Computed values

gaseous SnFCl3, name: trichlorofluorotin
functional: binary-encounter-Bethe (BEB) theory on G0W0 levels//ωB97X-D3(BJ)
remark: not checked against measurements
total electron-impact ionization cross section at 200 eV: 10.5 Å²
total electron-impact ionization cross section at 500 eV: 6.15 Å²
total electron-impact ionization cross section at 1000 eV: 3.72 Å²